Relaxed structures from a DFT study of these cases:
- a 2-atom Pd cluster on α-cristobalite SiO2(101) with 2.4 OSiMe3 and 2.4 OH per nm²
- a single Pd adatom on α-cristobalite SiO2(101) with 2.4 OSiMe3 and 2.4 OH per nm²
- a 3-atom Pd cluster on α-cristobalite SiO2(101) with 2.4 OSiMe3 and 2.4 OH per nm²
- a 4-atom Pd cluster on α-cristobalite SiO2(101) with 2.4 OSiMe3 and 2.4 OH per nm²
- a 5-atom Pd cluster on α-cristobalite SiO2(101) with 2.4 OSiMe3 and 2.4 OH per nm²
- a 6-atom Pd cluster on α-cristobalite SiO2(101) with 2.4 OSiMe3 and 2.4 OH per nm²

They can include metastable forms and reference structures, such as a clean host or a free molecule. Learned potentials proposed many of the starting structures, and made any amorphous part.

A slab (C12H48O64PdSi36), relaxed in r2SCAN+rVV10 with the first 40 atoms held:
161
Lattice="12.8567 0 0 -2.0524 12.6918 0 0 0 30.6" pbc="T T F"
H 7.08 2.814 2
H 3.353 5.987 2
H -0.375 9.16 2
H 8.755 12.333 2
H 1.73 0.184 2.474
H 10.859 3.357 2.474
H 7.132 6.53 2.474
H 3.405 9.703 2.474
O 5.86 1.102 3.332
O 2.133 4.275 3.332
O 11.262 7.448 3.332
O 7.535 10.621 3.332
Si 6.589 2.542 3.355
Si 2.862 5.715 3.355
Si -0.866 8.888 3.355
Si 8.264 12.061 3.355
Si 2.254 0.294 3.843
O 9.266 0.518 3.774
Si 11.383 3.467 3.843
O 5.539 3.691 3.774
Si 7.656 6.64 3.843
O 1.812 6.864 3.774
Si 3.929 9.813 3.843
O 10.942 10.037 3.774
O 0 2.816 3.898
O 9.129 5.989 3.898
O 5.402 9.162 3.898
O 1.675 12.335 3.898
Si 5.232 0.017 4.345
O 2.383 1.84 4.29
Si 1.505 3.19 4.345
O 11.512 5.013 4.29
Si 10.634 6.363 4.345
O 7.785 8.186 4.29
Si 6.907 9.536 4.345
O 4.058 11.358 4.29
O 7.806 2.577 4.414
O 4.078 5.75 4.414
O 0.351 8.923 4.414
O 9.48 12.096 4.414
Si 9.102 1.72 4.834
Si 5.377 4.89 4.85
Si 1.649 8.069 4.839
O 10.409 2.671 4.869
O 6.681 5.844 4.867
O 2.957 9.017 4.866
Si 10.778 11.237 4.851
O -0.774 12.192 4.866
O 5.293 0.641 5.835
O 1.522 3.817 5.845
O 10.65 6.97 5.843
O 6.952 10.165 5.837
O 8.87 1.099 6.299
O 5.187 4.286 6.336
O 1.434 7.492 6.326
O 10.593 10.644 6.341
O 2.132 11.424 7.233
Si 4.853 0.202 7.323
O 0.447 1.925 7.273
O 5.92 8.231 7.25
Si 6.528 9.724 7.331
Si 1.105 3.397 7.35
O 9.617 5.093 7.359
Si 10.249 6.58 7.36
O 11.093 0.544 7.628
O 3.659 6.966 7.649
Si 9.598 1.139 7.734
O 7.363 3.739 7.761
Si 5.861 4.331 7.807
Si 2.159 7.541 7.766
O -0.092 10.113 7.772
Si -1.594 10.701 7.814
O 3.749 1.239 7.88
O 9.167 7.633 7.922
O 5.392 10.723 7.907
O 0.017 4.416 7.983
O 6.117 0.234 8.326
Si 12.541 0.894 8.261
O 9.695 2.652 8.294
O 2.392 3.431 8.325
Si 8.855 4.039 8.316
O 11.566 6.659 8.29
Si 5.129 7.243 8.262
O 7.786 9.811 8.334
Si 1.404 10.437 8.294
O 5.923 5.845 8.366
O 2.224 9.045 8.369
O -1.51 12.224 8.365
O 8.73 0.228 8.736
Si 3.629 2.531 8.844
O 4.978 3.417 8.802
O 1.315 6.604 8.76
O 10.37 9.818 8.821
Si 5.322 12.045 8.838
Si -0.068 5.774 8.864
Si 9.023 8.926 8.886
O 12.419 1.493 9.765
O 8.846 4.631 9.821
O 5.067 7.86 9.761
O 1.436 11.078 9.787
H 12.003 2.355 9.869
H 4.673 8.729 9.883
H 1.077 11.964 9.902
O 3.376 2.002 10.341
H 8.08 4.466 10.391
O -0.29 5.453 10.426
O 8.771 8.493 10.401
O 5.158 11.628 10.384
H 0.212 8.567 10.464
H 7.663 2.005 10.576
H 11.367 8.299 10.842
H 5.993 1.675 11.023
H 7.235 6.198 11.213
C -0.476 8.207 11.233
H 9.931 0.197 11.269
H 2.417 6.609 11.349
C 7.026 1.601 11.369
H 0.953 3.643 11.397
H 6.332 9.807 11.477
H 4.121 4.622 11.669
Si -0.03 6.471 11.729
Si 5.478 12.539 11.748
H 0.636 1.996 11.94
Si 3.047 2.401 11.911
Si 8.2 8.227 11.919
H 8.815 5.786 12.005
C 1.267 2.872 12.102
Pd 6.087 5.039 12.067
C 7.919 6.394 12.105
H -0.381 8.889 12.083
C 7.303 12.536 12.128
H 7.148 2.252 12.239
C 1.768 6.453 12.214
H 5.756 8.289 12.162
C 6.554 9.034 12.212
C 4.182 3.802 12.423
H 7.68 11.552 12.408
H 5.209 3.358 12.504
H 2.891 0.022 12.557
H 2.058 5.519 12.694
H 3.471 11.548 12.774
H 10.718 5.865 12.891
H 1.966 7.263 12.922
H 9.694 9.907 12.934
H 9.556 0.525 12.961
H 4.464 0.693 12.996
C 3.398 0.908 12.951
H 1.085 3.239 13.116
C 11.783 5.808 13.119
H 7.442 6.218 13.095
H 10.385 8.296 13.113
C 9.454 8.86 13.139
C 4.479 11.781 13.122
H 6.539 9.488 13.204
H 12.025 4.759 13.304
H 3.885 4.191 13.4
H 4.927 10.85 13.465
H 3.045 1.061 13.973
H -0.898 6.362 14.045
H 4.398 12.451 13.981
H 9.05 8.801 14.153

A slab (C12H48O64PdSi36), relaxed in r2SCAN+rVV10 with the first 40 atoms held:
161
Lattice="12.8567 0 0 -2.0524 12.6918 0 0 0 30.6" pbc="T T F"
H 7.08 2.814 2
H 3.353 5.987 2
H -0.375 9.16 2
H 8.755 12.333 2
H 1.73 0.184 2.474
H 10.859 3.357 2.474
H 7.132 6.53 2.474
H 3.405 9.703 2.474
O 5.86 1.102 3.332
O 2.133 4.275 3.332
O 11.262 7.448 3.332
O 7.535 10.621 3.332
Si 6.589 2.542 3.355
Si 2.862 5.715 3.355
Si -0.866 8.888 3.355
Si 8.264 12.061 3.355
Si 2.254 0.294 3.843
O 9.266 0.518 3.774
Si 11.383 3.467 3.843
O 5.539 3.691 3.774
Si 7.656 6.64 3.843
O 1.812 6.864 3.774
Si 3.929 9.813 3.843
O 10.942 10.037 3.774
O 0 2.816 3.898
O 9.129 5.989 3.898
O 5.402 9.162 3.898
O 1.675 12.335 3.898
Si 5.232 0.017 4.345
O 2.383 1.84 4.29
Si 1.505 3.19 4.345
O 11.512 5.013 4.29
Si 10.634 6.363 4.345
O 7.785 8.186 4.29
Si 6.907 9.536 4.345
O 4.058 11.358 4.29
O 7.806 2.577 4.414
O 4.078 5.75 4.414
O 0.351 8.923 4.414
O 9.48 12.096 4.414
Si 9.102 1.722 4.83
Si 1.646 8.068 4.841
O 10.411 2.667 4.867
Si 5.38 4.89 4.854
O 6.68 5.849 4.865
O 2.957 9.015 4.866
Si 10.777 11.234 4.854
O -0.774 12.191 4.866
O 5.271 0.637 5.835
O 1.531 3.803 5.847
O 10.692 7.016 5.82
O 6.925 10.155 5.847
O 8.854 1.107 6.295
O 5.228 4.293 6.349
O 1.411 7.494 6.327
O 10.583 10.643 6.346
O 9.588 5.097 7.159
Si 4.819 0.215 7.323
O 0.463 1.906 7.295
Si 1.103 3.389 7.349
Si 10.23 6.576 7.303
O 5.82 8.264 7.268
Si 6.483 9.735 7.343
O 2.1 11.435 7.264
O 11.077 0.554 7.608
Si 9.592 1.171 7.722
O 3.593 6.937 7.684
Si 5.868 4.35 7.838
Si 2.101 7.538 7.783
O 9.123 7.615 7.845
O -0.128 10.109 7.808
Si -1.638 10.68 7.835
O 3.716 1.256 7.871
O 7.382 3.793 7.863
O -0.001 4.412 7.936
O 5.389 10.771 7.941
O 6.092 0.279 8.313
Si 12.518 0.889 8.268
O 9.713 2.688 8.261
O 2.379 3.452 8.338
Si 8.925 4.106 8.254
O 11.496 6.612 8.303
Si 5.061 7.251 8.278
Si 1.372 10.438 8.318
O 5.884 5.87 8.394
O 2.196 9.046 8.375
O 7.74 9.773 8.351
O -1.569 12.198 8.402
O 8.711 0.295 8.743
O 4.969 3.417 8.801
O 1.233 6.625 8.78
O 10.318 9.77 8.817
Si 5.303 12.113 8.841
Si 3.612 2.539 8.851
Si -0.119 5.741 8.857
Si 8.977 8.864 8.861
O 9.148 4.851 9.669
O 12.364 1.498 9.763
O 4.998 7.865 9.782
O 1.413 11.065 9.816
H 12.005 2.386 9.854
H 4.555 8.711 9.898
H 1.055 11.949 9.946
O 3.353 2.001 10.347
O -0.323 5.326 10.396
O 8.709 8.348 10.355
O 5.116 11.769 10.404
H 8.696 4.45 10.456
H 7.551 2.184 10.601
H -0.091 8.372 10.672
H 6.755 6.121 10.872
H 11.035 8.078 10.85
H 5.861 1.759 11.04
H 3.427 5.008 11.148
H 9.841 0.576 11.23
H 6.389 9.917 11.157
C -0.858 7.976 11.345
C 6.897 1.75 11.381
H 0.711 3.42 11.422
H 4.924 4.202 11.631
Si 7.495 0.008 11.743
Pd 7.156 4.022 11.716
Si 3.031 2.655 11.848
Si -0.431 6.224 11.797
C 7.216 6.338 11.845
Si 7.933 8.074 11.78
C 3.856 4.322 11.882
H 0.749 1.743 11.968
C 6.529 9.27 12.022
C 9.322 0.121 12.077
C 1.197 2.728 12.111
H 8.064 5.648 12.128
H 1.981 6.721 12.051
H -0.863 8.617 12.23
H 5.588 8.748 12.199
H 10.208 5.263 12.349
H 7.732 11.845 12.268
H 7.001 2.272 12.384
H 6.45 6.347 12.626
C 1.201 6.299 12.688
C 11.183 5.311 12.839
H 3.801 4.799 12.862
H 6.734 9.902 12.887
H 3.431 11.847 12.863
H 3.413 0.49 12.972
H 9.498 0.756 12.95
H 11.527 4.281 12.971
H 1.54 5.331 13.05
C 3.737 1.52 13.141
H 0.979 3.055 13.131
H 9.544 9.335 13.147
C 4.479 11.958 13.145
H 4.825 1.531 13.179
H 9.961 7.621 13.167
C 9.132 8.323 13.178
H 4.858 10.969 13.402
H 1.091 6.96 13.553
H 11.053 5.746 13.832
H 4.524 12.582 14.04
H 3.369 1.818 14.127
H 8.603 8.209 14.128

A slab (C12H48O64PdSi36), relaxed in r2SCAN+rVV10 with the first 40 atoms held:
161
Lattice="12.8567 0 0 -2.0524 12.6918 0 0 0 30.6" pbc="T T F"
H 7.08 2.814 2
H 3.353 5.987 2
H -0.375 9.16 2
H 8.755 12.333 2
H 1.73 0.184 2.474
H 10.859 3.357 2.474
H 7.132 6.53 2.474
H 3.405 9.703 2.474
O 5.86 1.102 3.332
O 2.133 4.275 3.332
O 11.262 7.448 3.332
O 7.535 10.621 3.332
Si 6.589 2.542 3.355
Si 2.862 5.715 3.355
Si -0.866 8.888 3.355
Si 8.264 12.061 3.355
Si 2.254 0.294 3.843
O 9.266 0.518 3.774
Si 11.383 3.467 3.843
O 5.539 3.691 3.774
Si 7.656 6.64 3.843
O 1.812 6.864 3.774
Si 3.929 9.813 3.843
O 10.942 10.037 3.774
O 0 2.816 3.898
O 9.129 5.989 3.898
O 5.402 9.162 3.898
O 1.675 12.335 3.898
Si 5.232 0.017 4.345
O 2.383 1.84 4.29
Si 1.505 3.19 4.345
O 11.512 5.013 4.29
Si 10.634 6.363 4.345
O 7.785 8.186 4.29
Si 6.907 9.536 4.345
O 4.058 11.358 4.29
O 7.806 2.577 4.414
O 4.078 5.75 4.414
O 0.351 8.923 4.414
O 9.48 12.096 4.414
Si 9.101 1.722 4.836
Si 1.648 8.068 4.831
O 10.41 2.67 4.867
Si 5.376 4.889 4.853
O 6.68 5.845 4.867
O 2.957 9.014 4.867
Si 10.781 11.235 4.857
O -0.775 12.195 4.864
O 5.288 0.669 5.82
O 1.519 3.811 5.848
O 10.663 6.993 5.832
O 6.935 10.148 5.849
O 8.868 1.125 6.311
O 5.182 4.296 6.345
O 1.414 7.451 6.297
O 10.631 10.637 6.352
O 2.131 11.436 7.16
Si 4.827 0.224 7.302
O 0.428 1.919 7.271
Si 1.091 3.39 7.35
O 9.558 5.096 7.253
Si 10.22 6.571 7.323
O 5.872 8.241 7.283
Si 6.506 9.728 7.35
O 3.633 6.899 7.631
O 11.066 0.567 7.662
Si 2.147 7.518 7.728
Si 9.575 1.171 7.756
O 3.724 1.264 7.846
O 7.34 3.753 7.789
Si 5.83 4.324 7.827
Si -1.587 10.693 7.843
O 9.127 7.61 7.892
O -0.076 10.124 7.865
O 5.394 10.743 7.942
O -0.001 4.417 7.969
O 6.099 0.261 8.293
Si 12.525 0.897 8.271
O 9.682 2.686 8.322
O 2.356 3.427 8.348
Si 8.846 4.069 8.287
O 11.506 6.628 8.296
Si 5.084 7.226 8.268
O 2.261 9.034 8.267
Si 1.465 10.45 8.258
O 5.905 5.841 8.402
O 7.771 9.79 8.351
O -1.553 12.215 8.393
O 1.265 6.638 8.745
O 8.7 0.268 8.754
O 4.936 3.414 8.815
Si -0.097 5.775 8.845
O 10.362 9.775 8.815
Si 5.289 12.085 8.846
Si 3.59 2.514 8.861
Si 9.009 8.893 8.876
O 1.676 11.2 9.669
O 12.441 1.513 9.774
O 8.906 4.652 9.8
O 4.968 7.841 9.766
H 12.008 2.367 9.876
H 4.625 8.736 9.859
H 8.418 5.455 10.001
O 3.326 2 10.355
O -0.302 5.468 10.416
O 8.762 8.379 10.373
O 5.096 11.708 10.396
H 0.083 8.572 10.486
H 1.178 10.843 10.451
H 7.54 2.145 10.615
H 5.84 1.783 10.93
H 11.258 8.228 11.005
H -0.765 12.533 11.03
H 1.081 3.667 11.19
H 2.385 6.905 11.215
C 6.847 1.715 11.344
C -0.55 8.191 11.3
H 9.757 0.322 11.426
H 6.422 9.933 11.365
H 7.05 6.052 11.599
Si 0.013 6.45 11.721
Pd -0.353 10.463 11.729
Si 2.576 1.78 11.802
Si 5.288 12.659 11.755
Si 8.163 8.237 11.909
C 1.858 0.049 11.952
C 1.163 2.972 12.025
H 5.713 8.459 12.014
H 0.212 2.445 12.108
H 8.726 5.794 12.126
C 1.835 6.541 12.085
C 6.553 9.146 12.109
H 0.668 12.039 12.141
H 6.888 2.349 12.234
C 7.849 6.432 12.245
H -0.373 8.723 12.295
C 7.084 12.685 12.264
H 2.261 5.58 12.372
H 7.457 11.718 12.6
H 3.166 11.827 12.693
H 1.185 0.07 12.814
H 9.797 9.899 12.77
H 1.306 3.556 12.937
H 10.816 5.794 12.916
H 2.011 7.244 12.905
C 4.198 11.88 13.047
H 9.279 0.709 13.079
H 4.658 1.371 13.112
C 3.824 2.07 13.149
H 4.231 3.082 13.073
C 11.883 5.781 13.146
C 9.42 8.926 13.102
H 6.505 9.608 13.097
H 10.281 8.27 13.231
H 7.498 6.314 13.275
H 4.522 10.859 13.254
H -0.696 4.749 13.363
H 4.21 12.435 13.989
H 3.345 1.975 14.127
H -0.815 6.373 14.051
H 8.961 9.063 14.085

A slab (C12H48O64PdSi36), relaxed in r2SCAN+rVV10 with the first 40 atoms held:
161
Lattice="12.8567 0 0 -2.0524 12.6918 0 0 0 30.6" pbc="T T F"
H 7.08 2.814 2
H 3.353 5.987 2
H -0.375 9.16 2
H 8.755 12.333 2
H 1.73 0.184 2.474
H 10.859 3.357 2.474
H 7.132 6.53 2.474
H 3.405 9.703 2.474
O 5.86 1.102 3.332
O 2.133 4.275 3.332
O 11.262 7.448 3.332
O 7.535 10.621 3.332
Si 6.589 2.542 3.355
Si 2.862 5.715 3.355
Si -0.866 8.888 3.355
Si 8.264 12.061 3.355
Si 2.254 0.294 3.843
O 9.266 0.518 3.774
Si 11.383 3.467 3.843
O 5.539 3.691 3.774
Si 7.656 6.64 3.843
O 1.812 6.864 3.774
Si 3.929 9.813 3.843
O 10.942 10.037 3.774
O 0 2.816 3.898
O 9.129 5.989 3.898
O 5.402 9.162 3.898
O 1.675 12.335 3.898
Si 5.232 0.017 4.345
O 2.383 1.84 4.29
Si 1.505 3.19 4.345
O 11.512 5.013 4.29
Si 10.634 6.363 4.345
O 7.785 8.186 4.29
Si 6.907 9.536 4.345
O 4.058 11.358 4.29
O 7.806 2.577 4.414
O 4.078 5.75 4.414
O 0.351 8.923 4.414
O 9.48 12.096 4.414
Si 9.103 1.724 4.834
Si 5.375 4.891 4.848
Si 1.649 8.068 4.843
O 10.412 2.669 4.866
O 6.682 5.842 4.866
O 2.957 9.015 4.865
Si 10.777 11.234 4.855
O -0.774 12.19 4.866
O 5.281 0.63 5.838
O 10.714 6.997 5.825
O 1.515 3.795 5.854
O 6.932 10.148 5.852
O 8.868 1.137 6.311
O 5.159 4.301 6.333
O 1.435 7.487 6.33
O 10.581 10.636 6.344
O 9.637 5.037 7.176
O 5.873 8.212 7.245
O 2.133 11.396 7.244
Si 4.853 0.176 7.325
O 0.528 1.868 7.326
Si 10.274 6.519 7.298
Si 6.512 9.692 7.346
Si 1.139 3.363 7.368
O 11.099 0.615 7.612
Si 9.595 1.172 7.746
O 7.371 3.769 7.669
O 3.629 6.939 7.699
Si 5.862 4.322 7.789
Si 2.128 7.521 7.786
O 9.139 7.527 7.846
O -0.111 10.108 7.787
Si -1.627 10.657 7.829
O 3.75 1.203 7.899
O 0.034 4.355 8.012
O 5.413 10.693 7.987
Si 8.858 4.076 8.224
O 6.134 0.218 8.304
Si 12.542 0.881 8.294
O 2.445 3.434 8.315
O 11.527 6.565 8.307
Si 5.108 7.223 8.277
O 7.782 9.713 8.343
Si 1.388 10.423 8.311
O 9.646 2.671 8.361
O 5.911 5.828 8.388
O 2.194 9.023 8.392
O -1.596 12.161 8.425
O 8.755 0.214 8.72
O 5.023 3.371 8.782
O 1.275 6.577 8.764
Si 9.014 8.796 8.842
O 10.355 9.698 8.796
Si 3.658 2.507 8.851
Si -0.082 5.712 8.894
Si 5.336 12.057 8.861
O 8.837 4.742 9.7
O 12.405 1.468 9.797
H 8.669 5.685 9.793
O 5.091 7.85 9.777
O 1.426 11.072 9.797
H 12.038 2.347 9.931
H 4.691 8.718 9.894
H 1.112 11.974 9.915
O 8.763 8.202 10.313
O 3.401 1.998 10.353
O -0.302 5.377 10.448
H -1.037 8.445 10.416
O 5.172 11.745 10.43
H 7.637 2.206 10.517
H 0.683 8.277 10.803
H 5.97 1.8 10.928
H 3.478 5.013 11.105
H 9.935 0.514 11.168
C -0.332 8.148 11.194
C 6.997 1.779 11.295
H 6.702 10.003 11.262
H 10.326 3.871 11.443
H 6.57 6.245 11.359
H 0.786 3.446 11.509
H 4.986 4.261 11.632
Si 7.567 0.057 11.728
Si -0.559 6.376 11.775
Si 8.131 8.053 11.829
H 0.854 1.734 11.933
Si 3.119 2.671 11.855
C 3.921 4.353 11.858
C 9.402 0.148 12.048
H 8.01 5.477 12.016
H -0.446 8.84 12.031
C 1.29 2.712 12.141
C 7.372 6.364 12.096
H 5.795 8.778 12.138
C 6.76 9.285 12.08
H 7.067 2.444 12.16
H 7.794 11.887 12.338
C 10.569 4.208 12.451
H 1.773 6.131 12.55
Pd 10.211 6.201 12.596
H 11.556 3.847 12.739
H 3.822 4.843 12.829
H 9.832 9.506 12.758
H 9.59 0.862 12.855
H 3.545 11.874 12.925
H 3.516 0.537 13.032
C 0.791 6.062 13.025
H 6.901 9.844 13.006
H 4.963 1.548 13.103
C 3.875 1.564 13.142
H 6.899 6.356 13.083
C 9.465 8.523 13.07
H 1.078 2.959 13.183
H 9.836 3.806 13.164
C 4.598 12.016 13.17
H 10.42 7.959 13.256
H 5.011 11.041 13.433
H 0.71 5.098 13.521
H 0.733 6.84 13.791
H 3.58 1.907 14.137
H 9.004 8.631 14.055
H 4.656 12.656 14.053

A slab (C12H48O64PdSi36), relaxed in PBEsol with the first 40 atoms held:
161
Lattice="12.8567 0 0 -2.0524 12.6918 0 0 0 30.6" pbc="T T F"
H 7.08 2.814 2
H 3.353 5.987 2
H -0.375 9.16 2
H 8.755 12.333 2
H 1.73 0.184 2.474
H 10.859 3.357 2.474
H 7.132 6.53 2.474
H 3.405 9.703 2.474
O 5.86 1.102 3.332
O 2.133 4.275 3.332
O 11.262 7.448 3.332
O 7.535 10.621 3.332
Si 6.589 2.542 3.355
Si 2.862 5.715 3.355
Si -0.866 8.888 3.355
Si 8.264 12.061 3.355
Si 2.254 0.294 3.843
O 9.266 0.518 3.774
Si 11.383 3.467 3.843
O 5.539 3.691 3.774
Si 7.656 6.64 3.843
O 1.812 6.864 3.774
Si 3.929 9.813 3.843
O 10.942 10.037 3.774
O 0 2.816 3.898
O 9.129 5.989 3.898
O 5.402 9.162 3.898
O 1.675 12.335 3.898
Si 5.232 0.017 4.345
O 2.383 1.84 4.29
Si 1.505 3.19 4.345
O 11.512 5.013 4.29
Si 10.634 6.363 4.345
O 7.785 8.186 4.29
Si 6.907 9.536 4.345
O 4.058 11.358 4.29
O 7.806 2.577 4.414
O 4.078 5.75 4.414
O 0.351 8.923 4.414
O 9.48 12.096 4.414
Si 9.105 1.721 4.842
O 10.418 2.668 4.884
Si 5.382 4.889 4.866
O 6.686 5.851 4.881
Si 1.648 8.069 4.85
O 2.963 9.015 4.883
Si 10.78 11.233 4.867
O -0.769 12.192 4.882
O 10.704 7.015 5.83
O 5.283 0.628 5.85
O 1.526 3.792 5.863
O 6.923 10.144 5.865
O 8.851 1.107 6.315
O 1.392 7.5 6.343
O 5.222 4.297 6.37
O 10.583 10.645 6.369
O 9.62 5.064 7.161
O 0.51 1.866 7.336
Si 10.255 6.551 7.317
O 5.847 8.242 7.305
O 2.143 11.405 7.291
Si 4.855 0.195 7.351
Si 1.13 3.363 7.38
Si 6.509 9.72 7.379
O 11.099 0.549 7.601
O 3.604 6.924 7.647
Si 9.611 1.169 7.74
Si 2.11 7.526 7.792
O -0.106 10.104 7.817
O 3.741 1.224 7.919
O 7.396 3.79 7.863
Si 5.876 4.346 7.862
O 9.132 7.574 7.875
Si -1.627 10.663 7.863
O 0.013 4.365 8.002
O 5.419 10.748 8.017
O 6.131 0.269 8.348
Si 12.526 0.873 8.311
O 9.733 2.681 8.305
Si 8.938 4.103 8.279
O 11.525 6.596 8.321
Si 5.051 7.24 8.306
O 2.421 3.446 8.359
O 2.211 9.024 8.429
O 7.78 9.756 8.381
Si 1.391 10.427 8.355
O 5.878 5.859 8.456
O -1.575 12.171 8.475
O 8.758 0.284 8.788
O 5.007 3.394 8.844
O 1.269 6.595 8.805
Si 3.641 2.52 8.894
Si -0.096 5.72 8.899
Si 9.004 8.823 8.9
O 10.358 9.722 8.854
Si 5.342 12.109 8.904
O 9.149 4.866 9.689
O 12.341 1.485 9.81
O 4.911 7.86 9.81
H 11.986 2.389 9.867
H 4.436 8.708 9.866
O 1.42 11.052 9.86
H 1.103 11.966 9.966
O 3.38 1.987 10.397
O 8.739 8.299 10.4
H 8.7 4.456 10.494
O -0.304 5.345 10.457
O 5.159 11.802 10.485
H -0.006 8.443 10.657
H 7.731 2.267 10.884
H 11.123 8.13 10.957
H 6.815 6.011 11.137
H 9.998 0.404 11.259
H 6.003 1.795 11.255
C -0.727 8.043 11.389
H 6.518 9.954 11.431
H 0.827 3.513 11.496
C 7.04 1.767 11.624
H 3.737 4.859 11.611
Si -0.25 6.301 11.838
H 2.196 6.719 11.764
Si 5.568 12.68 11.85
Pd 7.359 3.993 11.912
Si 8.035 8.019 11.872
H 0.674 1.802 11.962
Si 3.051 2.487 11.962
H 5.612 8.535 11.993
C 9.459 0.008 12.134
H 5.115 3.865 12.143
C 7.397 6.249 12.058
C 6.543 9.104 12.13
C 1.222 2.735 12.168
C 4.025 4.04 12.288
H 8.302 5.575 12.273
H -0.676 8.696 12.275
H 7.803 11.697 12.355
C 1.479 6.377 12.528
H 7.118 2.21 12.669
H 10.464 5.308 12.656
H 3.152 0.146 12.807
H 1.825 5.41 12.918
H 6.726 6.299 12.935
H 9.692 0.659 12.993
H 3.581 11.785 13.04
H 4.681 1.006 13.14
C 3.587 1.115 13.103
C 11.479 5.454 13.06
H 9.597 9.45 13.147
H 1.008 3.038 13.207
H 10.163 7.761 13.177
C 9.27 8.399 13.215
H 6.569 9.499 13.159
H 3.884 4.393 13.323
H 11.885 4.456 13.294
C 4.651 11.899 13.269
H 1.504 7.105 13.357
H 5.053 10.898 13.484
H 11.403 6.013 14.007
H 3.241 1.333 14.127
H 8.789 8.258 14.198
H 4.746 12.509 14.181

A slab (C12H48O64PdSi36), relaxed in rev-vdW-DF2 with the first 40 atoms held:
161
Lattice="12.8567 0 0 -2.0524 12.6918 0 0 0 30.6" pbc="T T F"
H 7.08 2.814 2
H 3.353 5.987 2
H -0.375 9.16 2
H 8.755 12.333 2
H 1.73 0.184 2.474
H 10.859 3.357 2.474
H 7.132 6.53 2.474
H 3.405 9.703 2.474
O 5.86 1.102 3.332
O 2.133 4.275 3.332
O 11.262 7.448 3.332
O 7.535 10.621 3.332
Si 6.589 2.542 3.355
Si 2.862 5.715 3.355
Si -0.866 8.888 3.355
Si 8.264 12.061 3.355
Si 2.254 0.294 3.843
O 9.266 0.518 3.774
Si 11.383 3.467 3.843
O 5.539 3.691 3.774
Si 7.656 6.64 3.843
O 1.812 6.864 3.774
Si 3.929 9.813 3.843
O 10.942 10.037 3.774
O 0 2.816 3.898
O 9.129 5.989 3.898
O 5.402 9.162 3.898
O 1.675 12.335 3.898
Si 5.232 0.017 4.345
O 2.383 1.84 4.29
Si 1.505 3.19 4.345
O 11.512 5.013 4.29
Si 10.634 6.363 4.345
O 7.785 8.186 4.29
Si 6.907 9.536 4.345
O 4.058 11.358 4.29
O 7.806 2.577 4.414
O 4.078 5.75 4.414
O 0.351 8.923 4.414
O 9.48 12.096 4.414
Si 9.103 1.718 4.848
O 10.419 2.667 4.894
Si 5.38 4.886 4.872
O 6.688 5.85 4.891
Si 1.647 8.065 4.858
O 2.965 9.015 4.893
Si 10.779 11.23 4.874
O -0.766 12.192 4.893
O 5.279 0.641 5.847
O 10.691 7.023 5.831
O 1.526 3.81 5.86
O 6.927 10.157 5.861
O 8.839 1.092 6.317
O 1.394 7.482 6.349
O 5.214 4.275 6.372
O 10.579 10.627 6.372
O 9.573 5.097 7.181
Si 4.802 0.221 7.339
O 0.44 1.903 7.311
Si 10.214 6.589 7.322
O 5.807 8.258 7.29
O 2.084 11.429 7.277
Si 1.08 3.397 7.371
Si 6.465 9.743 7.365
O 11.071 0.504 7.636
O 3.592 6.887 7.692
Si 9.59 1.155 7.751
Si 2.104 7.521 7.807
O 3.679 1.267 7.867
O 7.381 3.74 7.887
Si 5.867 4.328 7.868
O 9.088 7.631 7.854
O -0.126 10.064 7.855
Si -1.636 10.666 7.872
O 5.354 10.785 7.95
O -0.039 4.422 7.96
Si 12.513 0.875 8.302
O 9.75 2.682 8.288
Si 8.925 4.093 8.287
O 11.474 6.643 8.345
Si 5.058 7.23 8.307
O 6.059 0.299 8.367
O 2.351 3.472 8.385
O 5.913 5.858 8.429
O 2.233 9.036 8.407
O 7.709 9.795 8.409
Si 1.381 10.425 8.357
O -1.538 12.194 8.438
O 8.696 0.306 8.798
O 1.229 6.627 8.829
Si 3.585 2.534 8.884
O 4.956 3.411 8.853
Si -0.142 5.752 8.901
Si 8.952 8.867 8.905
O 10.303 9.777 8.873
Si 5.278 12.118 8.884
O 9.13 4.842 9.713
O 12.345 1.484 9.809
O 4.962 7.838 9.824
H 11.931 2.361 9.887
H 4.473 8.673 9.93
O 1.433 11.051 9.867
H 1.083 11.95 10
O 3.327 1.96 10.38
O 8.696 8.322 10.402
H 8.675 4.431 10.508
O -0.344 5.346 10.455
O 5.1 11.752 10.455
H 7.607 2.181 10.712
H -0.039 8.434 10.698
H 11.073 8.148 10.887
H 5.896 1.767 11.119
H 6.748 6.091 11.068
H 3.494 4.969 11.234
H 6.359 9.9 11.243
H 9.882 0.48 11.286
C -0.811 8.045 11.381
C 6.932 1.741 11.48
H 0.691 3.429 11.456
H 4.96 4.113 11.767
Si 5.455 12.668 11.816
Si 3.005 2.608 11.902
Pd 7.253 3.999 11.905
Si -0.387 6.287 11.851
Si 7.95 8.079 11.863
H 0.688 1.748 12.038
C 3.881 4.256 11.979
C 7.275 6.318 12.013
H 2.058 6.739 12
C 9.346 0.052 12.147
C 6.488 9.216 12.091
C 1.164 2.732 12.16
H 5.555 8.648 12.205
H 8.158 5.637 12.256
H -0.807 8.696 12.27
H 7.733 11.76 12.362
H 7.025 2.238 12.509
H 10.261 5.326 12.492
C 1.283 6.368 12.688
H 6.558 6.346 12.848
H 3.425 11.792 12.92
H 3.339 0.393 12.981
H 9.537 0.703 13.016
H 3.799 4.723 12.971
C 11.252 5.404 12.962
H 6.637 9.816 12.999
H 11.608 4.377 13.139
H 1.612 5.405 13.096
C 3.671 1.423 13.185
H 4.765 1.426 13.248
H 0.962 3.085 13.184
H 10.029 7.766 13.247
C 9.164 8.436 13.238
H 9.533 9.471 13.157
C 4.474 11.922 13.219
H 1.214 7.083 13.523
H 4.865 10.936 13.5
H 11.138 5.892 13.941
H 4.499 12.565 14.112
H 3.279 1.704 14.176
H 8.645 8.34 14.206
